Computed values

DFT-LDA gives Ti₂InN (titanium indium nitride) (P6₃/mmc, No. 194) (+1.5% uniaxial strain along [0001]) a mean strain normal to the load axis of -0.478 %.
DFT-LDA predicts that Sn₂GeTe₃ (P-3m1, No. 164) (-1.2% uniaxial strain along [1-100]) has a mean strain normal to the load axis of 0.406 %.
DFT (PBEsol) gives Cd₂PI (R3m, No. 160) (+1% uniaxial strain along [1-100]) a mean strain normal to the load axis of -0.332 %.
r2SCAN meta-GGA predicts that CoPdSi4 (R-3m) (-1% uniaxial strain along [0001]) has a mean strain normal to the load axis of 0.402 %.
PBE+D3(BJ) predicts that WMo₃S₄Se₄ (P3m1, No. 156) (+1.5% uniaxial strain along [11-20]) has a mean strain normal to the load axis of -0.277 %.
PBE+D3(BJ) predicts that Mo2S3Se (P3m1) (+0.5% uniaxial strain along [1-100]) has a mean strain normal to the load axis of -0.091 %.
PBE+D3(BJ) gives Sn₄GeSe₁₀ (P-3m1, No. 164) (+2.4% uniaxial strain along [1-100]) a mean strain normal to the load axis of -0.836 %.
DFT (PBE) predicts that Mg₅In intermetallic (P-62m, No. 189) (+1.5% uniaxial strain along [0001]) has a mean strain normal to the load axis of -0.473 %.
DFT (PBEsol) gives hexagonal germanium(IV) oxide (-0.75% uniaxial strain along [1-100]) a mean strain normal to the load axis of 0.164 %.
r2SCAN+D3(BJ) gives Sr₂CuO₂Br₂ (I4/mmm, No. 139) (+2.25% uniaxial strain along [001]) a mean strain normal to the load axis of -0.272 %.
DFT (PBEsol) predicts that Hf₂Si₂PI (P4mm, No. 99) (-1% uniaxial strain along [001]) has a mean strain normal to the load axis of 0.180 %.
DFT (PBE) gives TaNbTiN₃ (tantalum niobium titanium nitride) (P-6m2, No. 187) (+1% uniaxial strain along [11-20]) a mean strain normal to the load axis of -0.221 %.
DFT-LDA gives BaMg₂Bi₂ intermetallic (P-3m1, No. 164) (+2.4% uniaxial strain along [0001]) a mean strain normal to the load axis of -0.555 %.
DFT (PBE) gives zinc aluminum selenide (I-4, No. 82) (-2% uniaxial strain along [001]) a mean strain normal to the load axis of 0.733 %.
DFT (PBEsol) gives FePt₃ intermetallic (P4/mmm, No. 123) (+1.6% uniaxial strain along [001]) a mean strain normal to the load axis of -0.582 %.
DFT (PBEsol) predicts that ScAl₃O₆ (scandium aluminum oxide) (R3, No. 146) (+2.4% uniaxial strain along [0001]) has a mean strain normal to the load axis of -0.457 %.
DFT (PBE) predicts that CdHgBeTe₃ (cadmium mercury beryllium telluride) (P3m1, No. 156) (-0.75% uniaxial strain along [1-100]) has a mean strain normal to the load axis of 0.227 %.
r2SCAN meta-GGA predicts that W₃Mo₅N₈ (tungsten molybdenum nitride) (C2/m, No. 12) (-2% uniaxial strain along [001]) (remark: doubtful: the cell may not be fully relaxed) has a mean strain normal to the load axis of 0.435 %.
r2SCAN meta-GGA gives SrTiO3 (P63/mmc) (-1% uniaxial strain along [1-100]) a mean strain normal to the load axis of 0.269 %.
DFT (PBEsol) predicts that GaIn₅N₆ (gallium indium nitride) (P3m1, No. 156) (-1.2% uniaxial strain along [0001]) has a mean strain normal to the load axis of 0.345 %.
DFT (PBEsol) predicts that ScAlN₂ (scandium aluminum nitride) (P3m1, No. 156) (-3.6% uniaxial strain along [11-20]) has a mean strain normal to the load axis of 1.290 %.
DFT (PBE) predicts that FePtNi6 (P4/mmm) (+3% uniaxial strain along [110]) has a mean strain normal to the load axis of -0.884 %.
DFT-LDA predicts that Nb₃Mo₃Co₇ intermetallic (R3m, No. 160) (-2% uniaxial strain along [0001]) has a mean strain normal to the load axis of 0.534 %.
DFT (PBEsol) predicts that CdInAlO₄ (cadmium indium aluminum oxide) (R3m, No. 160) (+1% uniaxial strain along [11-20]) has a mean strain normal to the load axis of -0.334 %.
DFT (PBE) gives SnSi5C3Ge3 (P3m1) (+1% uniaxial strain along [0001]) a mean strain normal to the load axis of -0.162 %.
r2SCAN meta-GGA gives calcite-type nickelous carbonate (+1% uniaxial strain along [11-20]) a mean strain normal to the load axis of -0.319 %.
DFT (PBE) gives wurtzite ZnO (P63mc) (-0.8% uniaxial strain along [1-100]) a mean strain normal to the load axis of 0.279 %.
r2SCAN meta-GGA predicts that Ti₄CoAlN₂ (titanium cobalt aluminum nitride) (P-6m2, No. 187) (-3% uniaxial strain along [0001]) has a mean strain normal to the load axis of 0.755 %.
DFT (PBEsol) predicts that β-quartz silicon(IV) oxide (-0.75% uniaxial strain along [1-100]) has a mean strain normal to the load axis of 0.242 %.
DFT (PBEsol) predicts that Au₃InSb (gold indium antimonide) (P2/m, No. 10) (+3% uniaxial strain along [001]) has a mean strain normal to the load axis of -1.334 %.
DFT (PBE) gives wurtzite GaN (P63mc) (-1% uniaxial strain along [11-20]) a mean strain normal to the load axis of 0.231 %.
rVV10 gives NbMoTe₄ (niobium molybdenum telluride) (P-6m2, No. 187) (-1.5% uniaxial strain along [11-20]) a mean strain normal to the load axis of 0.560 %.